OFR2 run on MgAlB4 (P6/mmm), Sn substituting for Al, 1 in 4 (remark: doubtful) finished: substitutional energy = 3.45 eV
r2SCAN run on orthorhombic NbPt2 (Immm, No. 71), point defect Cd_{Pt}, 1 in 18 (remark: doubtful) finished: substitutional energy = 1.28 eV
PET-OMat-S (machine-learned potential) run on 1T-titanium(IV) selenide, point defect Sc_{Ti}, 1 in 9 (remark: doubtful: it includes the strain energy of another functional's geometry) finished: substitutional energy = -0.58 eV
r2SCAN+rVV10 run on orthorhombic copper germanium selenide, point defect Si_{Se} (next to 2 Cu and 2 Ge), 1 in 15 finished: substitutional energy = 1.21 eV